Calculated properties

r2SCAN+rVV10 predicts that BiRhTe [Pca2₁, No. 29] has a shear elastic modulus of 62 GPa and an elastic modulus of 155 GPa.
isotropic Eliashberg theory in r2SCAN gives Cu₂Ag₇ [I4/mmm, No. 139] an isotropic Eliashberg Tc (r2SCAN, SOC-corrected where applicable) of 0.0 K.
Boltzmann equation in r2SCAN predicts that chalcopyrite copper aluminum ditelluride has a fraction of the phonon thermal conductivity carried by interband tunneling at 300 K (r2SCAN BTE) of 1.00 %, an anisotropy factor κ_lat(max)/κ_lat(min) at T = 300 K from the BTE with the r2SCAN meta-GGA of 1.01, a lattice thermal conductivity along the least conductive direction at 300 K (BTE, r2SCAN) of 9.76 W m⁻¹ K⁻¹, a ⟨Γ/ω⟩ (phonon BTE, r2SCAN, 300 K) of 1.10 % and an average κL (r2SCAN, 300 K) of 9.8 W m⁻¹ K⁻¹. In experiments on CuAlTe2 (I-42d), the thermal conductivity is 0.032 W/(cm K) (chalcopyrite).
DFT (r2SCAN) gives a (21-30)-oriented BaNbS₃ surface [P6₃/mmc, No. 194] a vacuum work function of 3.94 eV.
hybrid DFT (HSE06) predicts that Ca₃Ga₂Sn₂GeO₁₂ [I4₁/acd, No. 142] has a computed band gap of 4.52 eV.
DFT (r2SCAN) predicts that Cd₄Te₃S [R3m, No. 160] has a maximum directional lattice thermal conductivity at 300 K from the Boltzmann transport equation with r2SCAN of 3.40 W m⁻¹ K⁻¹.
DFT (r2SCAN) predicts that Y₃Co₄ [C2/m, No. 12] has a bulk elastic modulus of 72 GPa.
r2SCAN+rVV10 predicts that a (101)-oriented CaRhAs₂ surface [Pnma, No. 62] (remark: perhaps lowered by a distortion) has a surface energy γ of 0.98 J/m^2.
the Boltzmann equation for a metal (r2SCAN, scaled by Ziman's formula, with PBEsol's spin-orbit correction) gives KIr₂Sb₂ [I4/mmm, No. 139] a phonon-limited resistivity at 77 K from the Ziman formula (r2SCAN, including any spin-orbit correction) of 9.68 micro-ohm cm.
DFT (r2SCAN) gives Ho₃Cu₄Ge₄ [Immm, No. 71] an unscreened plasma frequency ωp from the r²SCAN functional of 3.26 eV, a r2SCAN square-wire resistivity ρ (w = 8 nm, T = 300 K) of 31.2 micro-ohm cm, a r2SCAN electron-phonon resistivity at 77 K in the Ziman approximation of 3.51 micro-ohm cm, a Drude mean free time of electrons at 300 K from the r2SCAN functional of 22.7 fs, a phonon-limited (1/ρ)(dρ/dT) at T = 300 K from r2SCAN of 0.356 % per K and a resistivity anisotropy ρ_max/ρ_min of 2.43.
hybrid DFT (HSE06) gives Mg₃ZnTe₄ [I-42m, No. 121] a computed min. direct gap of 2.94 eV.
phonons alone in r2SCAN, at 300 K gives Y₃AsSe₂ [Immm, No. 71] an electron MFP at 300 K (r²SCAN, incl. SOC correction if any) of 7.3 nm and an electron-phonon resistivity ρe-ph at T = 300 K of 21.63 micro-ohm cm.